{"formula": "La2CuO4", "sg": "Cmce", "xc": "GGA-PBEsol", "calculated band gap [eV]": 0.00}
{"formula": "NiAs-type CoS (10-10) surface", "case": "t_film = 11.4 Å", "xc": "r2SCAN+rVV10", "density of states within about 0.2 eV of the Fermi level [states/eV per atom]": 0.703}
{"formula": "Cd5STe4", "sg": "No. 12", "xc": "PET-MAD-S 1.6 (machine-learned potential)", "volume [Å³/atom]": 26.8}
{"formula": "intermetallic Y2PdGa (110) surface", "sg": "No. 225", "case": "t_film = 5.0 Å", "xc": "r2SCAN+D3(BJ)-ATM", "work function [eV]": 3.26}
{"formula": "SrBiFeTiO6", "sg": "No. 146", "case": "Se_O defect (next to 1 Fe and 1 Ti), 1/24 substitution", "xc": "r²SCAN", "remark": "not the ground state", "lattice constant a [Å]": 5.990, "lattice constant c [Å]": 14.52, "mean distance from the doped site to its 2 nearest neighbours [Å]": 2.672, "change in volume per atom [%]": 11.18}
{"formula": "titanium molybdenum niobium selenide (TiMo2NbSe8)", "sg": "No. 25", "case": "neutral V_Se defect (next to 2 Mo and 1 Ti), periodic cell with 24 atoms", "xc": "GGA-PBEsol", "density of states within about 0.4 eV of the Fermi level [states/eV per atom]": 0.509}
{"formula": "lithium copper titanium sulfide (Li2Cu2TiS4)", "sg": "No. 121", "case": "neutral V_Cu defect, 36 atoms per supercell, pure elements as reference", "xc": "vdW-DF-C09", "remark": "doubtful: it includes the strain energy of another functional's geometry", "formation energy [eV]": 1.26}
{"formula": "TaNb8", "sg": "I4/mmm", "case": "(100) surface, 14.7 Å film", "xc": "SevenNet-l3i5 (machine-learned potential)", "surface energy [J/m2]": 2.20}